Simulation summary

Compound	Symmetry	Case	experiment	Functional	Result
gamma-AlTi	P4/mmm, tetragonal	-	AlTi (γ, P4/mmm): shear modulus 75.7 GPa (298 K), Young's modulus 175 GPa	BEEF-vdW	density of states within about 0.4 eV of the Fermi level 0.916 states/eV per atom; shear modulus (Hill average) 70.32 GPa; Young's modulus (Hill average) 175.3 GPa; elastic constant C11 201.5 GPa; elastic constant C12 58.87 GPa; elastic constant C13 86.88 GPa
Bi4Co2YLa	P4mm, tetragonal	1 + 1 superlattice	-	MACE-MPA-0 (machine-learned potential)	formation energy -0.39 eV/atom
Zr2PtCo3Ge4	P-4m2	-	-	HISS	density of states within about 0.4 eV of the Fermi level 0.289 states/eV per atom
Co3Ir	Imm2, orthorhombic	-	-	hybrid DFT (HSE06)	density of states within about 0.4 eV of the Fermi level 0.374 states/eV per atom; spin polarisation near the Fermi level -25.06 %; largest spin moment on one atom 2.147 μB